formula, symmetry, case, theory, remark, quadrupole coupling eQVzz/h of ¹¹⁵In [MHz], net spin on the atom (in its Voronoi cell) [electrons]
bixbyite diindium trioxide, "Ia3̄, cubic", "N(O)–Ti(In) center, charge +1, spin 1/2, on the In site with 6 O at a mean 2.19 Å, about C1 symmetry, nucleus: In with 5 O at 2.18 to 2.21 Å and 1 N at 2.28 Å, 2.28 Å from the atom with the most spin", r2SCAN on HSE06 geometries, this charge is never the stable one, 157, -0.003